Computed values

compound & symmetry & case & functional & remark & result \\
\hline
(11$\bar{2}$0) CoCu$_{2}$Al$_{3}$ surface & P3m1 & 8.2 Å thin film & vdW-DF-cx & - & DOS near E$_{F}$ (about ±0.2 eV) 0.607 states/eV per atom; electron spin polarization in an energy window around E$_{F}$ -22.12 %; maximum local spin moment 1.074 μB \\
Mg$_{2}$AgInS$_{4}$ & I$\bar{4}$2m & - & PBEsol & - & shear modulus (VRH average) 16.70 GPa; Young's modulus (Voigt–Reuss–Hill average) 45.83 GPa; elastic tensor component C$_{11}$ 73.73 GPa; elastic tensor component C$_{12}$ 55.29 GPa \\
(100) Y$_{8}$ZnAl$_{2}$ surface & C2/m & 8.8 Å thin film & HISS & - & workfunction 3.3 eV \\
MoCu5 & P4/mmm & Pd substituting for Cu (site 2 of 3), 1 in 45 & r²SCAN & doubtful & energy of substitution -0.2 eV \\
CrSb$_{3}$S$_{8}$ & R$\bar{3}$m & 2D sheet, thickness 1 layer & vdW-DF-C09 & - & net magnetization 0.1 μ_B/atom \\
Al₂GaInP₂Sb₂ & Cm, #8 & - & r²SCAN & - & heat of formation -0.3 eV per atom \\
Rb$_{2}$Zn$_{3}$S$_{4}$ & Ibam & $\mathrm{Sb_{S}}$, substitution level 1/16 & MACE-MPA-0 (machine-learned potential) & - & energy of substitution 2.3 eV \\
Co3PtNi3 & P63/m & (0001) surface, 6.1 Å film & HSE06 & - & calculated bandgap 0.0 eV \\
Cu$_{3}$Si & Pmmn & $\mathrm{Cu_{Si}}^{0}$, 32 atoms/cell & PBEsol & - & DOS near E$_{F}$ (about ±0.4 eV) 0.282 states/eV per atom \\
WRu$_{5}$ & P$\bar{6}$2m & - & r²SCAN & - & a 4.730 Å; c-axis length 4.296 Å; crystal density 13.75 g/cm3; mean distance to the closest neighbouring atom 2.660 Å; minimum atomic pair distance r$_{min}$ 2.656 Å \\
Hf4AlC2Se & P-6m2 & (11-20) surface, 5.0 Å film & HSE06 & - & workfunction 3.6 eV \\
CdHgZn$_{2}$Te$_{4}$ & P$\bar{4}$m2 & - & PBEsol & - & shear modulus (VRH average) 18.17 GPa; Young's modulus (Voigt–Reuss–Hill average) 48.13 GPa; elastic tensor component C$_{11}$ 74.11 GPa; elastic tensor component C$_{12}$ 24.41 GPa \\
Zr$_{3}$Fe$_{2}$Si$_{3}$ & Cmcm & $\mathrm{Sn_{Si}}$ (next to 2 Fe and 7 Zr), substitution level 1/18 & LDA & doubtful: it includes the strain energy of another functional's geometry & energy of substitution 1.2 eV \\
K$_{2}$NaLiPbO$_{4}$ & Cm & - & HSE06 & - & average distance from Li to its 4 nearest neighbors 2.055 Å; average distance from Na to its 4 nearest neighbors 2.236 Å \\
(11$\bar{2}$0) Co$_{3}$NiCu$_{2}$ surface & P$\bar{6}$m2 & 6.2 Å thin film & HSE06 & doubtful: it includes the strain energy of another functional's geometry & surface energy σ 1.4 J/m² \\
(100) PdAu$_{2}$Zn$_{6}$ surface & C2/m & 8.3 Å thin film & PBEsol & doubtful & DOS near E$_{F}$ (about ±0.2 eV) 0.371 states/eV per atom \\
TaNb$_{2}$Mo$_{5}$ & I4/mmm & $\mathrm{Zr_{Nb}}$, substitution level 1/8 & r2SCAN+SOC & doubtful: it includes the strain energy of another functional's geometry & energy of substitution 0.5 eV \\
MgLaGa$_{2}$Al & I$\bar{4}$m2 & - & r2SCAN+D4+SOC & - & DOS near E$_{F}$ (about ±0.4 eV) 0.404 states/eV per atom \\
L12 TiAl$_{3}$ & - & $\mathrm{Nb_{Al}}$, substitution level 1/24 & vdW-DF2 & - & DOS near E$_{F}$ (about ±0.4 eV) 0.521 states/eV per atom \\
Ga$_{7}$AlN$_{6}$P$_{2}$ & Cm & $\mathrm{S_{P}}$ (next to 1 Al and 3 Ga), substitution level 1/4 & r2SCAN+SOC & - & calculated E$_{gap}$ (HOMO-LUMO) 0.000 eV \\
Rb$_{3}$IrO$_{4}$ & I4/mmm & - & r²SCAN & - & a 6.542 Å; c-axis length 7.411 Å \\
PrB4 & P4/mbm & (100) surface, 3.6 Å film & r2SCAN+SOC & doubtful: it includes the strain energy of another functional's geometry & surface energy σ 1.9 J/m² \\
TaPd2Cu & I4/mmm & neutral Cu-on-Pd antisite, 32-atom cell, from the pure elements & PBEsol & - & defect formation enthalpy ΔH$_{f}$ 1.3 eV \\
(11$\bar{2}$0) LaTlSSe surface & R3m & 6.4 Å thin film & r²SCAN & - & calculated bandgap 1.6 eV \\